Simulation summary

Cu₂Al₂TeSe₃ in #5 was studied in DFT (r2SCAN) (remark: signs depend on the cell's orientation), where its SHG coefficient d22 equals -7.81 pm/V, its SHG coefficient d23 equals -7.80 pm/V, its SHG coefficient d14 equals -7.40 pm/V and its SHG coefficient d16 equals -0.59 pm/V.

Within DFT (r2SCAN), BeO in F-43m (remark: signs depend on the cell's orientation) is found to have a SHG coefficient d14 of 0.21 pm/V.

GaAl₂N₃ in #9 was studied in DFT (r2SCAN) (remark: signs depend on the cell's orientation), where its SHG coefficient d33 equals -1.90 pm/V, its SHG coefficient d12 equals -1.37 pm/V, its SHG coefficient d11 equals 1.36 pm/V, its SHG coefficient d32 equals 0.98 pm/V, its SHG coefficient d31 equals 0.96 pm/V and its SHG coefficient d13 equals 0.03 pm/V.

Within DFT (r2SCAN), Cu₂Al₂TeS₃ in #5 (remark: signs depend on the cell's orientation) is found to have a SHG coefficient d14 of -2.80 pm/V and a SHG coefficient d23 of 1.03 pm/V.

Within DFT (r2SCAN), HfSnO4 in I-4m2 (remark: signs depend on the cell's orientation) is found to have a SHG coefficient d31 of -0.12 pm/V.

BaCa₃Si₁₀O₆N₁₂ in #1 was studied in DFT (r2SCAN) (remark: signs depend on the cell's orientation), where its SHG coefficient d12 equals -0.44 pm/V.

Within DFT (r2SCAN), chalcopyrite MgSiN₂ (remark: signs depend on the cell's orientation) is found to have a SHG coefficient d14 of 0.62 pm/V.

BeSnN₂ in #33 was studied in DFT (r2SCAN) (remark: signs depend on the cell's orientation), where its SHG coefficient d33 equals -0.27 pm/V.

Within DFT (r2SCAN), BaAl4O7 in Pmn21 (remark: signs depend on the cell's orientation) is found to have a SHG coefficient d33 of -0.06 pm/V and a SHG coefficient d31 of -0.06 pm/V.

Within DFT (r2SCAN), InAl₂N₃ in #9 (remark: signs depend on the cell's orientation) is found to have a SHG coefficient d31 of 1.54 pm/V, a SHG coefficient d32 of 1.45 pm/V, a SHG coefficient d12 of -1.39 pm/V, a SHG coefficient d33 of 1.32 pm/V, a SHG coefficient d11 of 1.20 pm/V and a SHG coefficient d13 of 0.16 pm/V.

AgAlGeO₄ in #82 was studied in DFT (r2SCAN) (remark: signs depend on the cell's orientation), where its SHG coefficient d14 equals 0.20 pm/V.

Within DFT (r2SCAN), GaAl3N4 in Cm (remark: signs depend on the cell's orientation) is found to have a SHG coefficient d11 of -1.45 pm/V, a SHG coefficient d32 of -0.80 pm/V, a SHG coefficient d13 of -0.78 pm/V, a SHG coefficient d33 of -0.24 pm/V, a SHG coefficient d31 of -0.20 pm/V and a SHG coefficient d12 of -0.11 pm/V.